formula & symmetry & case & theory & remark & result \\
\hline
scheelite lutetium orthovanadate & - & point defect Zr$_{\mathrm{Lu}}$ & HSE & further charges may be stable & transition level above valence band (+1/0) 3.08 eV; transition level below conduction band (+1/0) 1.09 eV \\
cubic Y2O3 & Ia-3 & Ge on Y's site next to a vacancy of Y & PBE0 & the host may rearrange around Ge_Y–v_Y(+1) & transition level above valence band (+1/-2) 2.14 eV \\